{"formula": "intermetallic Ta₂W₂Mo", "sg": "I4mm, #107", "case": "+1% axial strain in the [100] direction", "xc": "HSE06", "calculated band gap [eV]": 0.00}
{"formula": "wurtzite AlAs", "case": "under 2 GPa pressure", "xc": "GAM", "calculated band gap [eV]": 1.85, "expt.": "AlAs (cubic, F-43m) at ambient pressure: band gap = 2.16 eV (indirect)"}
{"formula": "scandium gallium aluminum nitride ScGaAl₂N₄", "sg": "Pmm2, #25", "case": "+1.5% (001) biaxial strain", "xc": "DSH", "calculated band gap [eV]": 4.41}
{"formula": "InGaZnO4", "sg": "R3m", "case": "-3% biaxial strain in the (11-20) plane, other dimensions held", "xc": "HSE06", "calculated band gap [eV]": 3.24, "expt.": "unstrained InGaZnO4 (R-3m): band gap = 3.5 eV (single crystal)"}